Y2Pd4InSn in P-3m1
functional: r2SCAN meta-GGA
nearest-neighbour bond length d(Pd–In): 2.74 Å
nearest-neighbour bond length d(Pd–Sn): 2.75 Å
nearest-neighbour bond length d(Y–Pd): 2.98 Å

Na3Tl3HgCl8 in No. 166
functional: r²SCAN+rVV10
m_e*: 1.10 m₀

Cu2NpI6 in No. 12
functional: r²SCAN+rVV10
cell volume per atom: 37.5 Å³ per atom

Rb2Ag(SCN)3 in No. 14
functional: r2SCAN meta-GGA
m_e*: 0.99 m₀

Ca4MgTe5 in R-3m
functional: r²SCAN+rVV10
nearest-neighbour bond length d(Mg–Te): 3.03 Å
nearest-neighbour bond length d(Ca–Te): 3.16 Å

AcAlPuO6 in No. 149
functional: r²SCAN+U
Pu local moment: 2.15 μ_B
O local moment: -0.09 μ_B

Pt7InGe2Bi2 in No. 139
functional: r2SCAN meta-GGA
plasma frequency ω_p: 4.60 eV
v_F,rms: 5.53 ×10⁵ m/s
ρ_0λ product: 15.0 ×10⁻¹⁶ Ω m²
lowest Drude plasma frequency: 3.11 eV
maximum plasma energy ħω_p: 5.18 eV
resistivity–mean free path product along the best axis: 12.2 ×10⁻¹⁶ Ω m²

RhNb3S6 in No. 2
functional: r2SCAN meta-GGA
rhodium electric field gradient (V_zz): -2.82 ×10²¹ V/m²
electric field gradient asymmetry η at the rhodium nucleus: 0.82

Ba5YO6 in No. 12
functional: r2SCAN meta-GGA
spectral width of the hyperbolic regime: 0.00 eV
average interband ε₂ between 800 and 2500 nm: 2.7

RbNaHfCl6 in P-31c
functional: r²SCAN+rVV10
m_e*: 14.00 m₀

MnFeRuAs in No. 216
functional: r2SCAN meta-GGA
remark: metallic, and in good metals electrons carry most of the heat
Pugh's ductility index (B/G): 2.60
speed of longitudinal sound waves: 5.34 km/s
transverse acoustic velocity: 2.69 km/s
average speed of sound: 3.02 km/s
Debye temperature T_D: 384 K
theoretical minimum κ_L: 1.1 W m⁻¹ K⁻¹

SrGaSiH in No. 156
functional: r2SCAN meta-GGA
magnitude of C_Q(Ga): 26.5 MHz
Ga NQR frequency ν_NQR (highest line): 13.3 MHz
silicon electric field gradient (V_zz): -3.18 ×10²¹ V/m²
electric field gradient asymmetry η at the silicon nucleus: 0.00
hydrogen electric field gradient (V_zz): 0.33 ×10²¹ V/m²
electric field gradient asymmetry η at the hydrogen nucleus: 0.00

metaarsenious acid in No. 33
functional: r²SCAN+rVV10
energy above the convex hull: 17 meV per atom
atomisation energy per atom: 3.97 eV/atom
density ρ: 3.63 g/cm³

SrPtAl9 in P63/mmc
functional: r2SCAN meta-GGA
ρλ product along the least favorable axis: 26.7 ×10⁻¹⁶ Ω m²

Ta3PtN in No. 11
functional: r2SCAN meta-GGA
Ta 5d electron count per atom (filled states): 3.8
occupied Ta 5d band centre relative to E_F: -2.94 eV
Pt 5d electron count per atom (filled states): 8.8
occupied Pt 5d band centre relative to E_F: -4.14 eV
N 2p electron count per atom (filled states): 4.1
occupied N 2p band centre relative to E_F: -6.64 eV

Pd3AgAu3 in P63/m
functional: r2SCAN meta-GGA
average Bader volume of Pd: 15.7 Å3
average Bader volume of Ag: 15.2 Å3
average Bader volume of Au: 17.4 Å3

YPdGa2Al in No. 119
functional: r2SCAN meta-GGA
magnitude of C_Q(Al): 0.972 MHz
Al NQR frequency ν_NQR (highest line): 0.292 MHz

NaSrGaP2 in No. 12
functional: r²SCAN+rVV10
E(VB) − E(VB−1): 0.10 eV

MgNi2Al9 in No. 141
functional: r2SCAN meta-GGA
reflectivity at 450 nm: 68 %
reflectivity at 550 nm: 73 %
reflectivity at 633 nm: 73 %
reflectivity at 650 nm: 72 %

Na2Ca3Si6O16 in P-1
functional: r2SCAN meta-GGA
m_e* (DOS): 0.53 m₀
effective DOS N_c (T = 300 K): 9.7e+18 cm⁻³
spacing of the two lowest CBs: 1.44 eV
effective mass of a hole (m*_h): 6.8 m₀
DOS effective mass m*_DOS (holes): 9.9 m₀
N_v at 300 K: 7.8e+20 cm⁻³

NaSnN in P63mc
functional: r²SCAN+rVV10
Sn 5s electron count per atom (filled states): 1.4
Sn 5s-band center vs. VBM (occupied states): -5.68 eV
Sn 5p electron count per atom (filled states): 1.8
Sn 5p-band center vs. VBM (occupied states): -2.34 eV
N 2p electron count per atom (filled states): 4.3
N 2p-band center vs. VBM (occupied states): -2.53 eV

NaNpPd2P2 in No. 164
functional: r2SCAN meta-GGA
formation enthalpy: -0.88 eV/atom

ZrMn2Ga5 in I4/mmm
functional: r2SCAN meta-GGA
ρλ product along the least favorable axis: 28.8 ×10⁻¹⁶ Ω m²
current spin polarization: 10 %

BaSr3S4 in No. 65
functional: r²SCAN+rVV10
m_e*: 0.45 m₀

GaSnSe2 in I4/mcm
functional: r²SCAN+rVV10
calculated band gap: 0.00 eV

RaIn2Po4 in No. 97
functional: r²SCAN+rVV10 shifted to the HSE06 gap
calculated absorption onset energy minus bandgap: 0.86 eV
energy at which direct absorption first reaches 10 per micrometre: 2.05 eV
direct absorption coefficient at 589 nm: 17 per μm
maximum theoretical PV efficiency for a 0.5-micrometer-thick absorber (direct absorption only): 11.2 %

C2H3K2O5P in No. 14
functional: r²SCAN+rVV10
P 3p electron count per atom (filled states): 1.3
P 3p-band center vs. VBM (occupied states): -4.63 eV
O 2p electron count per atom (filled states): 4.9
O 2p-band center vs. VBM (occupied states): -2.36 eV

La2Zn15Ga2 in No. 166
functional: r2SCAN meta-GGA
spectral width of the hyperbolic regime: 0.00 eV
average interband ε₂ between 800 and 2500 nm: 51

Ca2EuAsCl3 in P4/mmm
functional: r²SCAN+rVV10
colour parameter L*: 49
redness (a*): -2
b* value: 0.00
CIE 1976 a,b chroma: 2

La5ScIn6 in Immm
functional: r2SCAN meta-GGA
scandium electric field gradient (V_zz): -0.90 ×10²¹ V/m²
electric field gradient asymmetry η at the scandium nucleus: 0.79
magnitude of C_Q(Sc): 4.79 MHz
Sc NQR frequency ν_NQR (highest line): 0.958 MHz

Y6As5Te in No. 12
functional: r²SCAN+rVV10
average Bader volume of Y: 15.7 Å3
average Bader volume of As: 33.9 Å3
average Bader volume of Te: 38.0 Å3

low-temperature monoclinic BaBiO3 in P21/c
functional: r2SCAN meta-GGA
formation enthalpy: -2.00 eV/atom